Computed values

mTASK gives tetragonal BeCdSi2As4 (I-4, #82) (remark: doubtful) a mean electron effective mass of 0.33 m_e.

HSE06 gives orthorhombic chromium ruthenium phosphide CrRuP (Pnma, #62) (+0.8% biaxial strain in the (001) plane) a calculated band gap of 0.27 eV.

PET-OMat-S (machine-learned potential) predicts that orthorhombic ordered Mg0.2Cd0.4Hg0.4Te (Imm2, #44) (+4.5% biaxial strain in the (001) plane, other dimensions held) has an energy relative to the unstrained cell of 30.20 meV/atom and a mean in-plane stress, positive in tension of 2.663 GPa.

MACE-MPA-0 (machine-learned potential) predicts that orthorhombic silver indium aluminum selenide Ag3InAl2Se6 (I212121, #24) has a formation energy of -0.57 eV/atom.

AK13 predicts that orthorhombic calcium nickel fluoride CaNiF5 (Immm, #71) has a largest spin moment on one atom of 0.746 μB.

PET-OMat-S (machine-learned potential) predicts that hexagonal titanium ruthenium aluminum carbide Ti4RuAlC2 (P-6m2, #187) has a lowest optical phonon at the zone centre (negative if imaginary) of 68.05 cm⁻¹.

r2SCAN+D4 gives C10H12As2O4 (P-1) a mean electron effective mass of 1.69 m_e.

r2SCAN+SOC gives orthorhombic zirconium titanium aluminum arsenide ZrTi5AlAs2 (Amm2, #38) a calculated band gap of 0.00 eV.

HSE06 gives tetragonal Ba2Pt3CuSn4 intermetallic (P-4m2, #115) (at 1 GPa) a calculated band gap of 0.00 eV.

rev-vdW-DF2 gives trigonal As2PTe3 (P-3m1, #164) a formation energy of 0.07 eV/atom.

r2SCAN gives tetragonal platinum cobalt nickel germanide Pt2CoNiGe2 (P-4m2, #115) a density of states within about 0.2 eV of the Fermi level of 0.433 states/eV per atom.

LDA+U predicts that rhombohedral H6VO3F3 (R3m, #160) (at 6 GPa) has a net magnetic moment of 0.15 μB/atom.

PBEsol gives ScNbRuIn (P4mm) (+1.6% uniaxial strain along [100]) a volume of 18.3 Å³/atom.

PBEsol gives tetragonal manganese silicide MnSi2 (P4/mmm, #123) an elastic constant C13 of 110.8 GPa, an elastic constant C33 of 373.8 GPa, an elastic constant C44 of 110.7 GPa, a Poisson's ratio (Hill average) of 0.258, a longitudinal speed of sound in a polycrystal of 8.123 km/s and a transverse speed of sound in a polycrystal of 4.641 km/s.

r2SCAN gives tetragonal CuAl8 intermetallic (I4/mmm, #139) (-1% biaxial strain in the (001) plane) a strain normal to the (001) plane of 0.542 %.

MACE-MPA-0 (machine-learned potential) gives orthorhombic YAl2BP4 (Imm2, #44) a volume of 19.9 Å³/atom.